Calculated properties

With r2SCAN with HSE06 band edges, we obtain for a copper vacancy in wurtz-stannite Cu2CdSiS4 an E(−1/0) - E_VBM of 0.13 eV and an E_CBM - E(−1/0) of 2.20 eV.